Simulation summary

When the protonolysis reaction IrF6(g) + H2O2(g) → Ir(OOH)F5(g) + HF(g) is calculated with r2SCAN-D4//ωB97X-D3(BJ) (remark: the same calculation in ωB97M-V missed its lab check on transition metals' reaction enthalpies; spin-contaminated; strong spin-orbit coupling is left out), the heat of reaction ΔH at 298 K is -49.6 kJ mol⁻¹. We ran r2SCAN-D4//ωB97X-D3(BJ) on the gas-phase reaction WCl5 + Si(NH2)(OSiH3)3 → W(NHSi(OSiH3)3)Cl4 + HCl (second reactant: a molecular model of an amino group on oxide; surface modeled: silicon oxynitride) (remark: not checked against measurements; strong spin-orbit coupling is left out) and found that its heat of reaction ΔH at 298 K is -22.4 kJ mol⁻¹. When the homogeneous gas reaction in which VOCl3 and AlH(CH3)2 swap ligands to yield VH(O)Cl2 and Al(CH3)2Cl is calculated with PBE0-D3(BJ)//ωB97X-D3(BJ) (remark: not checked against measurements), the heat of reaction ΔH at 298 K is -36.9 kJ mol⁻¹. When the insertion GaF3(g) + SiHCl(g) → Ga(SiHClF)F2(g) is calculated with PW6B95-D3(BJ)//ωB97X-D3(BJ), the heat of reaction ΔH at 298 K is -278.0 kJ mol⁻¹. When the homogeneous gas reaction in which RhH(PF3)3 oxidatively adds HI to afford RhH2I(PF3)3 is calculated with PBE0-D3(BJ)//ωB97X-D3(BJ) (remark: the same calculation in ωB97M-V missed its lab check on transition metals' reaction enthalpies), the heat of reaction ΔH at 298 K is -113.8 kJ mol⁻¹. We ran r2SCAN-D4//ωB97X-D3(BJ) on the gas-phase oxidative addition MoHCp(CO)2 + HCl → MoH2CpCl(CO)2 (remark: the same calculation in ωB97M-V missed its lab check on transition metals' reaction enthalpies) and found that its heat of reaction ΔH at 298 K is -128.5 kJ mol⁻¹. When the gas-phase ligand exchange Al(CH3CH(CH3)O)(CH3)2 + SiCl(CH3)3 → Al(CH3CH(CH3)O)(CH3)Cl + Si(CH3)4 is calculated with PW6B95-D3(BJ)//ωB97X-D3(BJ) (remark: not checked against measurements), the heat of reaction ΔH at 298 K is -54.3 kJ mol⁻¹. When the protolytic ligand substitution of RuCl4(g) with (CH3)3CNH2(g) that produces Ru((CH3)3CNH)Cl3(g) and releases HCl(g) is calculated with ωB97M-V//ωB97X-D3(BJ) (remark: this method missed its lab check on transition metals' reaction enthalpies; a ground state's spin is unsure), the heat of reaction ΔH at 298 K is -48.8 kJ mol⁻¹, the ΔGr at 1 bar and 100 °C is -41.9 kJ mol⁻¹, the ΔGr at 1 bar and 200 °C is -39.9 kJ mol⁻¹, the ΔGr at 1 bar and 300 °C is -38.0 kJ mol⁻¹ and the ΔGr at 1 bar and 400 °C is -36.2 kJ mol⁻¹. We ran r2SCAN-D4//ωB97X-D3(BJ) on the gas-phase protolysis SiHI2NH2 + NH3 → SiI2(NH2)2 + H2 and found that its heat of reaction ΔH at 298 K is -68.4 kJ mol⁻¹. When the homogeneous gas reaction in which NbBr5 and SiH(CH3)3 swap ligands to yield NbHBr4 and SiBr(CH3)3 is calculated with CCSD(T)//ωB97X-D3(BJ) (remark: not checked against measurements), the heat of reaction ΔH at 298 K is -13.2 kJ mol⁻¹. We ran ωB97M-V//ωB97X-D3(BJ) on the homogeneous gas reaction in which In(CH3)3 and SnCl4 swap ligands to yield In(CH3)2Cl and Sn(CH3)Cl3 (remark: not checked against measurements) and found that its heat of reaction ΔH at 298 K is -94.7 kJ mol⁻¹, its ΔGr at 1 bar and 100 °C is -97.2 kJ mol⁻¹, its ΔGr at 1 bar and 200 °C is -97.9 kJ mol⁻¹, its ΔGr at 1 bar and 300 °C is -98.6 kJ mol⁻¹ and its ΔGr at 1 bar and 400 °C is -99.2 kJ mol⁻¹. We ran ωB97M-V//ωB97X-D3(BJ) on the gas-phase reaction MoH2Cp2 + Si(NH2)(OSiH3)3 → MoH(NHSi(OSiH3)3)Cp2 + H2 (second reactant: a molecular model of an amino group on oxide; surface modeled: silicon oxynitride) (remark: not checked against measurements) and found that its heat of reaction ΔH at 298 K is 21.1 kJ mol⁻¹, its ΔGr at 1 bar and 100 °C is 56.9 kJ mol⁻¹, its ΔGr at 1 bar and 200 °C is 66.5 kJ mol⁻¹, its ΔGr at 1 bar and 300 °C is 75.8 kJ mol⁻¹ and its ΔGr at 1 bar and 400 °C is 84.9 kJ mol⁻¹. When the gas-phase reaction Mo(CH2CHCH2)Cp(CO)2 + BCl3 ⟶ MoCpCl(CO)2 + BCl2CH2CHCH2 is calculated with r2SCAN-D4//ωB97X-D3(BJ) (remark: not checked against measurements), the heat of reaction ΔH at 298 K is 82.0 kJ mol⁻¹. When the gas-phase protolysis SiH(N(CH3)2)3 + HCl → SiCl(N(CH3)2)3 + H2 is calculated with r2SCAN-D4//ωB97X-D3(BJ), the heat of reaction ΔH at 298 K is -112.2 kJ mol⁻¹. We ran r2SCAN-D4//ωB97X-D3(BJ) on the gas-phase ligand exchange PtHF5 + AlH3 → PtH2F4 + AlH2F (remark: not checked against measurements; a species has a lower, rearranged form; strong spin-orbit coupling is left out) and found that its heat of reaction ΔH at 298 K is -539.6 kJ mol⁻¹. When the vapor-phase conversion of SiCl(CH3)3 and NH2 into SiCl(CH2)(CH3)2 and NH3 by an abstraction mechanism is calculated with PBE0-D3(BJ)//ωB97X-D3(BJ), the heat of reaction ΔH at 298 K is -21.4 kJ mol⁻¹. When the gas-phase ligand exchange VCl4 + SiH3N(CH3)2 → V(N(CH3)2)Cl3 + SiH3Cl is calculated with ωB97M-V//ωB97X-D3(BJ) (remark: not checked against measurements), the heat of reaction ΔH at 298 K is -58.1 kJ mol⁻¹, the ΔGr at 1 bar and 100 °C is -59.8 kJ mol⁻¹, the ΔGr at 1 bar and 200 °C is -60.0 kJ mol⁻¹, the ΔGr at 1 bar and 300 °C is -60.2 kJ mol⁻¹ and the ΔGr at 1 bar and 400 °C is -60.4 kJ mol⁻¹. We ran PW6B95-D3(BJ)//ωB97X-D3(BJ) on the gas-phase protolysis MoCl4 + H2O2 → Mo(OOH)Cl3 + HCl (remark: the same calculation in ωB97M-V missed its lab check on transition metals' reaction enthalpies) and found that its heat of reaction ΔH at 298 K is 0.5 kJ mol⁻¹. We ran ωB97M-V//ωB97X-D3(BJ) on the homogeneous gas reaction in which CoH(PF3)3 oxidatively adds CH3CH2I to afford CoH(C2H5)I(PF3)3 (remark: this method missed its lab check on transition metals' reaction enthalpies; a species has a lower, rearranged form; the path may end in a higher isomer of the product; a species is a high-lying singlet, not what would really form) and found that its heat of reaction ΔH at 298 K is -115.1 kJ mol⁻¹, its ΔGr at 1 bar and 100 °C is -35.4 kJ mol⁻¹, its ΔGr at 1 bar and 200 °C is -13.9 kJ mol⁻¹, its ΔGr at 1 bar and 300 °C is 7.5 kJ mol⁻¹ and its ΔGr at 1 bar and 400 °C is 28.7 kJ mol⁻¹. When the O-atom transfer Mo(CH2CHCHCH2)2(g) + N2O(g) → MoO(CH2CHCHCH2)2(g) + N2(g) is calculated with ωB97M-V//ωB97X-D3(BJ) (remark: this method missed its lab check on transition metals' reaction enthalpies), the heat of reaction ΔH at 298 K is -419.4 kJ mol⁻¹, the ΔGr at 1 bar and 100 °C is -419.1 kJ mol⁻¹, the ΔGr at 1 bar and 200 °C is -419.1 kJ mol⁻¹, the ΔGr at 1 bar and 300 °C is -419.0 kJ mol⁻¹ and the ΔGr at 1 bar and 400 °C is -419.0 kJ mol⁻¹. When the protonolysis of SiCl(CH3)2(N(CH3)2) by HCl in the gas phase, yielding SiCl2(CH3)(N(CH3)2) and CH4 is calculated with r2SCAN-D4//ωB97X-D3(BJ), the heat of reaction ΔH at 298 K is -101.0 kJ mol⁻¹. When the gas-phase ligand exchange WBr5 + SiH(CH3)3 → WHBr4 + SiBr(CH3)3 is calculated with ωB97M-V//ωB97X-D3(BJ) (remark: not checked against measurements; strong spin-orbit coupling is left out), the heat of reaction ΔH at 298 K is -42.4 kJ mol⁻¹, the ΔGr at 1 bar and 100 °C is -45.7 kJ mol⁻¹, the ΔGr at 1 bar and 200 °C is -46.5 kJ mol⁻¹, the ΔGr at 1 bar and 300 °C is -47.2 kJ mol⁻¹ and the ΔGr at 1 bar and 400 °C is -47.9 kJ mol⁻¹. When the gas-phase protolysis Si(CH3)3(N(CH3)2) + CH3SH → Si(CH3)3(SCH3) + HN(CH3)2 is calculated with r2SCAN-D4//ωB97X-D3(BJ), the heat of reaction ΔH at 298 K is -9.3 kJ mol⁻¹. We ran r2SCAN-D4//ωB97X-D3(BJ) on the protonolysis reaction Zr(CH3O)2Cl2(g) + CH3OH(g) → Zr(CH3O)3Cl(g) + HCl(g) (remark: the same calculation in ωB97M-V missed its lab check on transition metals' reaction enthalpies) and found that its heat of reaction ΔH at 298 K is 25.0 kJ mol⁻¹.